Calculated properties

DFT-r2SCAN gives La2CoAgC (space group P4/mmm) (remark: metallic, and in good metals electrons carry most of the heat) a B/G ratio of 2.20, a compressional wave velocity of 4.38 km s⁻¹, a speed of sound (transverse waves) of 2.33 km s⁻¹, a mean acoustic wave velocity of 2.60 km s⁻¹, a Debye temp. of 279 K and an amorphous limit of the lattice thermal conductivity of 0.65 W/(m K).